Simulation summary

| Compound | Symmetry | System | Functional | Remark | Result |
|---|---|---|---|---|---|
| ZrNi$_{4}$Cu | F-43m | neutral Cu-on-Zr antisite defect (CuZr), 24 atoms/cell | HSE06 | - | average DOS within approximately ±0.4 eV of the Fermi level 0.542 states/eV per atom |
| Ca$_{6}$MgGa | I4/mmm | neutral Ca self-interstitial (Ca$_{\mathrm{i}}$), 32 atoms/cell | r2SCAN | doubtful: a label or description may not fit the structure that was computed | average DOS within approximately ±0.4 eV of the Fermi level 0.860 states/eV per atom |
| ordered Ba$_{0.5}$Sr$_{0.25}$Ca$_{0.25}$ | P4mm | neutral Ba self-interstitial (Ba$_{\mathrm{i}}$), 32 atoms/cell | SCAN+rVV10 | - | average DOS within approximately ±0.4 eV of the Fermi level 1.328 states/eV per atom |
| MgYScAl | F-43m | - | optB86b-vdW | - | average DOS within approximately ±0.4 eV of the Fermi level 0.674 states/eV per atom |
| YCuMnGe$_{2}$ | I-4m2 | - | r2SCAN | - | average DOS within approximately ±0.4 eV of the Fermi level 0.376 states/eV per atom; spin polarization near E$_{F}$ -33.77 %; largest on-site spin moment 3.647 Bohr magnetons |
| LaPtGe$_{2}$ | P2$_{1}$/m | - | HSE06 | - | average DOS within approximately ±0.4 eV of the Fermi level 0.303 states/eV per atom |
| Ti$_{2}$Sn$_{2}$SSe$_{7}$ | P1 | neutral missing Se atom (VSe) (site 4 of 5), 36 atoms/cell | mBEEF | - | average DOS within approximately ±0.4 eV of the Fermi level 0.236 states/eV per atom |
| Pd5CuGa6 | C2/m | neutral Cu-on-Pd antisite (site 3 of 3), 36-atom cell | r2SCAN+SOC | doubtful: the average over energy may be far from the value at the Fermi level itself, and can even change the other way | average DOS within approximately ±0.4 eV of the Fermi level 0.278 states/eV per atom |
| ScNbAs | P4/nmm | Sc-site Zr (ZrSc), 1 in every 8 substituted | PBEsol | - | average DOS within approximately ±0.4 eV of the Fermi level 0.569 states/eV per atom |
| BaPdCuSb$_{2}$ | P4/nmm | neutral C interstitial defect (C$_{\mathrm{i}}$), 30 atoms/cell | r2SCAN+SOC | - | average DOS within approximately ±0.4 eV of the Fermi level 0.385 states/eV per atom |
| Y$_{2}$PtSi | Amm2 | - | HSE06 | - | average DOS within approximately ±0.4 eV of the Fermi level 0.480 states/eV per atom |
| A15-type V$_{3}$Ge | - | vanadium-site Sn (Sn$_{\mathrm{V}}$), 1 in every 24 substituted | OFR2 | - | average DOS within approximately ±0.4 eV of the Fermi level 0.948 states/eV per atom |
| CsCl-type CoSi | - | Co-site Zn (ZnCo), 3.12% Zn-doped | r2SCAN | - | average DOS within approximately ±0.4 eV of the Fermi level 0.514 states/eV per atom; spin polarization near E$_{F}$ -58.69 %; M$_{tot}$ per cell 27.43 Bohr magnetons; largest on-site spin moment 0.972 Bohr magnetons |
| Nb6PtAg | Pm-3 | Li substituting for Ag, 1 in 4 | HSE06 | - | average DOS within approximately ±0.4 eV of the Fermi level 0.773 states/eV per atom |
| Ba$_{2}$Au$_{4}$AgZn$_{3}$ | C222 | Zn-site In (InZn) (4-fold site), 1 in every 9 substituted | HSE06 | - | average DOS within approximately ±0.4 eV of the Fermi level 0.375 states/eV per atom |
| hexagonal MoP | - | P-site F (FP), 12.5% F-doped | HSE06 | - | average DOS within approximately ±0.4 eV of the Fermi level 0.286 states/eV per atom |
| ordered PtSe$_{1.8}$Te$_{0.2}$ | P1 | Pt-site Nb (NbPt) (site 5 of 5), 1 in every 10 substituted | rVV10 | - | average DOS within approximately ±0.4 eV of the Fermi level 0.340 states/eV per atom |
| Ti$_{10}$BC$_{5}$Si$_{4}$ | P2/m | - | PBEsol | - | average DOS within approximately ±0.4 eV of the Fermi level 0.321 states/eV per atom; Ti$_{5}$C$_{3}$Si$_{2}$–Ti$_{5}$B$_{3}$Si$_{2}$ mixing energy (R-3m endmembers as reference) -4.217 meV/atom |
| TaCuGe$_{2}$ | P4/nmm | neutral missing Ge atom (VGe) (next to 4 Cu and 4 Ta), 32 atoms/cell | PBEsol | - | average DOS within approximately ±0.4 eV of the Fermi level 0.289 states/eV per atom |
| Sc$_{3}$P$_{2}$Bi | P6$_{3}$/mmc | neutral Sc-on-Bi antisite defect (ScBi), 36 atoms/cell | HISS | - | average DOS within approximately ±0.4 eV of the Fermi level 0.355 states/eV per atom |
| BaNi3Ge2 | P63/mmc | In substituting for Ge, 1 in 12 | HSE06 | - | average DOS within approximately ±0.4 eV of the Fermi level 0.452 states/eV per atom |
| Cu$_{4}$NiSi$_{2}$S$_{7}$ | P1 | Cu-site Cd (CdCu) (site 2 of 2), 1 in every 8 substituted | PBEsol | - | average DOS within approximately ±0.4 eV of the Fermi level 0.391 states/eV per atom; spin polarization near E$_{F}$ -24.96 %; M$_{tot}$ per cell 2.654 Bohr magnetons; largest on-site spin moment 0.761 Bohr magnetons |
| Cu$_{5}$SbAs$_{2}$Se$_{8}$ | P1 | near configuration | r2SCAN | - | average DOS within approximately ±0.4 eV of the Fermi level 0.413 states/eV per atom; pairwise interaction energy ΔE$_{int}$ (positive = repulsive) -0.950 eV |
| Ba$_{7}$Al$_{10}$ | R-3m | neutral missing Al atom (VAl) (site 2 of 3), 34 atoms/cell | SG4 | - | average DOS within approximately ±0.4 eV of the Fermi level 0.585 states/eV per atom |
| Mo$_{4}$Se$_{6}$TeS | P1 | - | r2SCAN+SOC | - | average DOS within approximately ±0.4 eV of the Fermi level 0.252 states/eV per atom |
| Ca$_{2}$HfTaN$_{4}$ | P2/m | N-site P (PN) (next to 3 Ca, 2 Hf and 1 Ta), 1 in every 16 substituted | PBEsol | - | average DOS within approximately ±0.4 eV of the Fermi level 0.205 states/eV per atom |
| La$_{4}$BiAs$_{2}$Se | P2/m | neutral As-on-Se antisite defect (AsSe), 32 atoms/cell | r2SCAN+D3(BJ) | - | average DOS within approximately ±0.4 eV of the Fermi level 0.275 states/eV per atom |
| Zr2V3W | R-3m | - | r2SCAN+D3(BJ)-ATM | - | average DOS within approximately ±0.4 eV of the Fermi level 1.349 states/eV per atom |
| CoAgCu$_{6}$ | P4/mmm | Co-site Fe (FeCo), 1 in every 4 substituted | optPBE-vdW | - | average DOS within approximately ±0.4 eV of the Fermi level 0.653 states/eV per atom; spin polarization near E$_{F}$ -54.35 %; M$_{tot}$ per cell 5.512 Bohr magnetons; largest on-site spin moment 2.577 Bohr magnetons |
| Cu$_{6}$BiO$_{8}$ | Fm-3m | - | BLYP | - | average DOS within approximately ±0.4 eV of the Fermi level 0.572 states/eV per atom |
| La$_{2}$AgGa$_{10}$ | C2/m | neutral missing Ga atom (VGa) (site 1 of 4), 26 atoms/cell | TM | doubtful: the k-mesh, or the interpolation on it, may be too coarse | average DOS within approximately ±0.4 eV of the Fermi level 0.334 states/eV per atom |
| Ti$_{3}$VRu$_{8}$Ni$_{4}$ | I4/mmm | - | PBEsol | - | average DOS within approximately ±0.4 eV of the Fermi level 0.929 states/eV per atom; polycrystalline shear modulus in the Voigt-Reuss-Hill approximation 122.0 GPa; Young's modulus (Voigt–Reuss–Hill average) 316.9 GPa; highest zone-center phonon frequency of the computed cell 264.7 cm^-1; VRu$_{2}$Ni–TiRu$_{2}$Ni mixing energy (P4/mmm endmembers as reference) -2.186 meV/atom; VRH Poisson's ratio 0.298 |